Computed values

* CH3O adsorbed on Ru(0001) precovered with 2.9 tmm per nm², 1.02 nm² cell, tmm: trimethylenemethane: rev-vdW-DF2 net charge of the adsorbed species by Bader analysis -0.53 e, work-function difference between the surface with and without the adsorbate -0.12 eV, highest harmonic vibrational frequency of the adsorbate 2964 cm⁻¹